Calculated properties

1. C in Fd-3m, -2.4% uniaxial strain along [111]: r²SCAN calculated band gap Eg 4.29 eV [experimental value: unstrained C (diamond, Fd-3m): band gap 5.5 eV (298 K)]
2. cubic Sr2HfAlO6 in #225: OFR2 calculated band gap Eg 0.00 eV
3. Ti4TaNbMo6 in Cm: r²SCAN+rVV10 calculated band gap Eg 0.00 eV
4. hexagonal MoVP in #189, same cell size and shape as NbVP: HISS calculated band gap Eg 0.00 eV